DFT results

formula  space group  system  method  remark  isotropic hyperfine parameter A_iso of ¹⁴N [MHz]  ¹⁴N anisotropic hyperfine constant b (A∥ = a + 2b) [MHz]  CQ(¹⁴N) [MHz]  spin-up minus spin-down electron count in the atom's Voronoi cell [electrons]
wurtzite AlN  P63mc  Be on Al's site next to Li on Al's site, charge -1, spin 1, about C1 symmetry, nucleus: N with 3 Al at 1.89 to 1.90 Å and 1 Li at 2.30 Å, 3.44 Å from the atom with the most spin  DD-PBE0 on HSE06 geometries  -  10.3  17.0  5.34  0.727
c-BN  -  Si substituting for B next to interstitial H (Si_B–H_i), charge +1, spin 1/2, about C3v symmetry, nucleus: N with 4 B at 1.57 Å, 3.16 Å from the atom with the most spin, mean of 3 alike  PBEsol on HSE06 geometries  this charge is never the stable one  6.00  0.17  0.23  0.003